Simulation summary

With r2SCAN-D4/SMD//B3LYP-D4, we obtain for the aqueous cleavage of the Ge-N bond of GeF3-NHGe(OH)3 (a cluster model of the oxidised surface of a nitride of Ge) by HF2⁻ (3 further explicit waters, etchant at 1 mol/L, associative path) (remark: this method missed its lab check) a Gibbs energy of TS4 with respect to the separated reactants at 25 °C, step with Ge-F bond formation and H transfer of -43.2 kJ/mol, a ΔG(separated reactants → adduct Int4) at 25 °C of -105.9 kJ/mol, a TS5 Gibbs energy minus the sum of the isolated reactant Gibbs energies (2 H transfers, T = 25 °C) of -89.3 kJ/mol, a relative Gibbs energy of intermediate 5 (adduct, 25 °C, separated reactants = 0) of -108.4 kJ/mol, a Gibbs energy of the sixth transition state relative to the separated reactants (Ge-N breaks and H transfer, 25 °C) of -54.6 kJ/mol and a product-complex free energy at 25 °C, referenced to the free reactants of -128.4 kJ/mol. With PBE0-D3(BJ)/SMD//B3LYP-D4, we obtain for the aqueous cleavage of the Si-Si bond of SiHF-Si on an edge of a ten-atom cage cut from silicon and capped with H, as on a (100) face (a cluster model of silicon) by OH⁻ with N(CH3)4⁺ (3 further explicit waters, etchant at 1 mol/L, its parts already together, associative path) (remark: this method missed its lab check; the change with temperature is unreliable; rough, as its top isn't a saddle) a decadic logarithm of the Eyring–Polanyi rate per bond in s⁻¹ at 80 °C with the pre-formed etchant complex at 1 mol dm⁻³ of 6.9. With DD-r2SCAN, we obtain for interstitial C in monoclinic ZrO2 (P21/c) (net spin 0 μB at charge 0 and 1 μB at charge -1, in a metastable form at charge 0) (remark: one charge is never the lowest (negative U); a lower electronic state was found; such barriers missed their lab check, and real ones can be far lower) a classical electron-capture energy barrier from the crossing of the configuration-coordinate curves, initial charge 0 of 0.08 eV and a ΔE$_b$ for e⁻ capture (Marcus), initial charge state 0 of 0.04 eV. With DFT-r2SCAN, we obtain for V_O + Cl near the interface of o-Hf$_{0.5}$Zr$_{0.5}$O$_2$(100) on amorphous Al$_2$O$_3$ (at a depth of 0.0 Å in amorphous Al$_2$O$_3$ from interface 1) (remark: one site in one model; a lower electronic state wasn't relaxed; not checked against measurements) a detachment energy of chlorine as a free atom, with the charge state staying at -2 of 2.74 eV. With r2SCAN+rVV10, we obtain for a 2D SnSiSeTe sheet with the SnS prototype structure, Si and Se on the upper face and Sn and Te on the lower face (in a form that is relaxed from a start with the two planes slid opposite ways, and the metals close together between the chalcogens, on the polar form's lattice) (remark: not checked against measurements; the gap closes away from the polar form, so it's sensitive to the k-mesh) a total-energy difference E − E(polar) of -365.58 meV per 4-atom cell. Calculations on a Zn atom (bonded to 4 O; 2.36 Å from the defect) at interstitial H (charge +1; as a hydroxyl; nearest metals Zn at 2.4 Å, In at 2.8 Å, In at 2.8 Å, In at 2.9 Å and In at 3.2 Å) in amorphous InZnO_x (In/Zn = 2/1) with LAK on r2SCAN geometries (remark: such values missed their lab check; a learned potential made the glass) yield a C_Q (e²qQ/h) of ⁶⁷Zn of 26.6 MHz. With HSE06 ΔSCF on r2SCAN+rVV10 geometries, we obtain for a C atom (bonded to O and 2 C, and to As of the surface) of intact adsorbed hexafluoroacetylacetone (enol) on bare GaAs (110) substrate (surface coverage 0.74 nm⁻²) (remark: its lab check passed, but had no case like this) a C 1s core ionization energy (relative to the vacuum level of the surface with no adsorbate, calibrated using one experimental peak) of 291.67 eV. With harmonic transition-state theory on optB88-vdW//rev-vdW-DF2, we obtain for scission of surface-bound CCHCHCCCHCHC into surface-bound CHCHCCCHCHC and a carbon adatom on Ir(100) (remark: the same calculation in rev-vdW-DF2 missed its lab check on barriers) a 200 °C forward rate constant, log10(k/s⁻¹) of -1.5, a 300 °C forward rate constant, log10(k/s⁻¹) of 1.2, a 400 °C forward rate constant, log10(k/s⁻¹) of 3.0 and a common logarithm of the rate constant of the back reaction in s⁻¹ per site, at 300 °C and unit coverages of -2.8. Calculations on an O atom (bonded to 2 In and 2 Zn; 3.36 Å from the defect) at interstitial H (charge +1; as a hydroxyl; nearest metals Zn at 2.5 Å, Zn at 2.5 Å, In at 2.7 Å, In at 2.7 Å and In at 2.7 Å) in a-In–Ga–Zn–O with cation ratio In:Ga:Zn = 1:1:2 with HSE06 on r2SCAN geometries (remark: such values missed their lab check; a learned potential made the glass; includes a lasting rearrangement of the glass) yield a ¹⁷O quadrupolar coupling constant C_Q of -3.41 MHz. Calculations on the reaction Cu(C2H5)* → Cu(C2H4)* + H* on Al/Cu-terminated θ-CuAl2(101) with r2SCAN+rVV10//rev-vdW-DF2 (remark: the same calculation in rev-vdW-DF2 missed its lab check) yield an activation energy (E$_a$) relative to the adsorbed reactant state of 1.19 eV. With r2SCAN+rVV10, we obtain for the etch step (*O)2SiF2 + HCl(g) + NH3(g) → (*O)SiClF2 + *OH + NH3(g) (HCl breaking the Si-O back bond, with NH3 as the proton's relay) on geminal-silanol-terminated α-quartz SiO$_2$(0001) (9.7 OH nm⁻²) (1.44 nm² supercell) (remark: this method missed its lab check on barriers; a higher saddle may lie on the way; the saddle covers only a later part of the step; the saddle covers only part of the step) an activation energy of the reverse reaction starting from the adsorbed products of 0.20 eV. With binary-encounter-Bethe (BEB) theory on G0W0 levels//ωB97X-D3(BJ), we obtain for gaseous SiI(NMe2)2 (name: bis(dimethylamido)iodosilicon) (remark: not checked against measurements) a Maxwellian EII rate coefficient at kT_e = 2 eV of 1.4e-15 m³/s, a Maxwellian EII rate coefficient at kT_e = 3 eV of 8.5e-15 m³/s, a Maxwellian EII rate coefficient at kT_e = 5 eV of 4.6e-14 m³/s and a Maxwellian EII rate coefficient at kT_e = 10 eV of 2.1e-13 m³/s.